AlSb (space group F-43m), interstitial Cu at the Al core of the 30° Shockley partial, Burgers vector 1/6⟨112⟩, line along ⟨110⟩, glide plane (111), core structure: glide set, with its core atoms paired along the line, one defect per 17.5 Å of line by r²SCAN -> nearest-neighbor distance of Cu in bulk, q = +1 2.62 Å, Löwdin atomic charge on Cu in the bulk (q = +1) 0.74 e
AlAs (space group #216), Cu substituting for Al at the Al core of a 90° Shockley partial, Burgers vector 1/6⟨112⟩, line along ⟨110⟩, glide plane (111), core structure: glide set, with the double-period reconstruction, one defect per 16.1 Å of line by r²SCAN -> nearest-neighbor distance of Cu in bulk, q = -1 2.40 Å, Löwdin atomic charge on Cu in the bulk (q = -1) 0.82 e, Hirshfeld magnetic moment of Cu in the bulk in charge state -1 0.30 Bohr magnetons